When Zn2Ge2Sb3P (C2) is calculated with PET-OMat-S (machine-learned potential), the Hill shear modulus is 28.28 GPa, the modulus of elasticity (Hill average) is 71.40 GPa, the maximum phonon frequency at Γ (simulation cell) is 321.5 cm^-1, the mixing energy relative to ZnGeP2 and ZnGeSb2 in the I-42d structure is 21.91 meV/atom, the νH is 0.262 and the longitudinal sound speed in the polycrystalline material is 4.125 km/s.
When Pt5Ag6(001) (C2/m, #12) (13.3 Å film) is calculated with r2SCAN meta-GGA (remark: doubtful), the workfunction is 4.71 eV.